First-principles data

Calculations on Pt2RuTa3 in Pmma with r²SCAN yield an energy width ΔE of the hyperbolic window of 0.00 eV and a mean imaginary dielectric constant ε₂ due to interband transitions at wavelengths of 800 to 2500 nm of 49. Calculations on InPd4MgSc2 in P4/mmm with r²SCAN yield an energy width ΔE of the hyperbolic window of 0.00 eV and a mean imaginary dielectric constant ε₂ due to interband transitions at wavelengths of 800 to 2500 nm of 24. With r²SCAN, we obtain for SnPd4Y in Pbam an energy width ΔE of the hyperbolic window of 0.00 eV and a mean imaginary dielectric constant ε₂ due to interband transitions at wavelengths of 800 to 2500 nm of 40. With r²SCAN, we obtain for Al3Pd2Ir in P4/mmm an energy width ΔE of the hyperbolic window of 0.00 eV and a mean imaginary dielectric constant ε₂ due to interband transitions at wavelengths of 800 to 2500 nm of 26. Calculations on Al4Au3PdSr2 in P-4m2 with r²SCAN yield an energy width ΔE of the hyperbolic window of 0.00 eV and a mean imaginary dielectric constant ε₂ due to interband transitions at wavelengths of 800 to 2500 nm of 43. Calculations on CuRhNiBa in R3m with r²SCAN yield an energy width ΔE of the hyperbolic window of 0.00 eV and a mean imaginary dielectric constant ε₂ due to interband transitions at wavelengths of 800 to 2500 nm of 24. With r²SCAN, we obtain for AlIrSc in Pnma an energy width ΔE of the hyperbolic window of 0.00 eV and a mean imaginary dielectric constant ε₂ due to interband transitions at wavelengths of 800 to 2500 nm of 39. With r²SCAN, we obtain for LiPd6Be5 in Immm an energy width ΔE of the hyperbolic window of 0.00 eV and a mean imaginary dielectric constant ε₂ due to interband transitions at wavelengths of 800 to 2500 nm of 26. Calculations on Zn2Ni3B in C2/m with r²SCAN yield an energy width ΔE of the hyperbolic window of 0.00 eV and a mean imaginary dielectric constant ε₂ due to interband transitions at wavelengths of 800 to 2500 nm of 30. With r²SCAN, we obtain for CaPt2AlSn in P4/nmm an energy width ΔE of the hyperbolic window of 0.00 eV and a mean imaginary dielectric constant ε₂ due to interband transitions at wavelengths of 800 to 2500 nm of 39. Calculations on Ga4PdIr3Y2 in P-4m2 with r²SCAN yield an energy width ΔE of the hyperbolic window of 0.00 eV and a mean imaginary dielectric constant ε₂ due to interband transitions at wavelengths of 800 to 2500 nm of 39. With r²SCAN, we obtain for Au3CuY2 in P4mm an energy width ΔE of the hyperbolic window of 0.00 eV and a mean imaginary dielectric constant ε₂ due to interband transitions at wavelengths of 800 to 2500 nm of 13. Calculations on Ni6SrSi4 in P-6m2 with r²SCAN yield an energy width ΔE of the hyperbolic window of 0.00 eV and a mean imaginary dielectric constant ε₂ due to interband transitions at wavelengths of 800 to 2500 nm of 38. Calculations on Zn2NbHf2 in C2/m with r²SCAN yield an energy width ΔE of the hyperbolic window of 0.00 eV and a mean imaginary dielectric constant ε₂ due to interband transitions at wavelengths of 800 to 2500 nm of 49. Calculations on Sn3ZnNb12 in Pmmm with r²SCAN yield an energy width ΔE of the hyperbolic window of 0.00 eV and a mean imaginary dielectric constant ε₂ due to interband transitions at wavelengths of 800 to 2500 nm of 48. Calculations on La3Pd3Al8 in Immm with r²SCAN yield an energy width ΔE of the hyperbolic window of 0.00 eV and a mean imaginary dielectric constant ε₂ due to interband transitions at wavelengths of 800 to 2500 nm of 38.